Simulation summary

C on O's site next to Zr on Hf's site in HfO2 in Pca21 (charge +1, spin 1/2, on the O site with 4 Hf at a mean 2.18 Å, about C1 symmetry, nucleus: Hf with 6 O at 2.02 to 2.35 Å and 1 C at 2.52 Å, 2.52 Å from the atom with the most spin) was studied in r2SCAN on HSE06 geometries (remark: the electron may be partly the host's own; the isotropic part lacks core polarization), where its ¹⁷⁷Hf isotropic hyperfine parameter a_iso equals 26.2 MHz and its ¹⁷⁷Hf anisotropic hyperfine parameter b (A∥ = a + 2b) equals 6.56 MHz.